formula & system & functional & remark & E(0/-1) − EV(β-Ga2O3) [eV] \\
\hline
interstitial H near the interface of amorphous Al2O3 on β-Ga2O3(-201) & 5.3 Å into the amorphous Al2O3 from interface 1, bonded to 1 O at charge +1, bonded to 2 Al at charge -1 & DFT (r2SCAN) & one site in one model; a metastable level in HSE06; the same calculation in HSE06 missed its lab check & 1.67 \\